bulk ScF3 (Pm-3m), etch reaction ScF3(s) + 3 HCl(g) → ScCl3(g) + 3 HF(g) | ωB97M-V//r2SCAN+rVV10 (remark: only r2SCAN+rVV10 has a lab check's verdict) | energy change of the overall reaction per etched atom 4.20 eV
(110) surface of MgF2, reaction Mg* + 2 F* + SiI4(g) → Mg vacancy + MgFI(g) + SiFI3(g) at a top Mg atom (originally bonded to 5 F), 1.58 nm² cell | rev-vdW-DF2//r2SCAN+rVV10 (remark: r2SCAN+rVV10 missed its lab check on which materials etch) | energy change of the overall reaction per etched atom 4.74 eV
a-HfO2 with 6.7 F/nm², reaction Hf* + 4 F* + 3 CH3OH(g) → Hf vacancy + HfF(OCH3)3(g) + 3 HF(g) at a top Hf atom (originally bonded to 5 F and 1 O), 1.19 nm² cell | ωB97M-V//r2SCAN+rVV10 (remark: r2SCAN+rVV10 missed its lab check on which materials etch; one patch of a glass that a learned potential made; the surface is metastable, as it has a lower form) | energy change of the overall reaction per etched atom 5.72 eV
β-ZrF4(100), reaction Zr* + 4 F* + 4 NH3(g) → Zr vacancy + Zr(NH2)4(g) + 4 HF(g) at a top Zr atom (originally bonded to 6 F), 1.54 nm² cell | rev-vdW-DF2//r2SCAN+rVV10 (remark: r2SCAN+rVV10 missed its lab check on which materials etch) | energy change of the overall reaction per etched atom 7.69 eV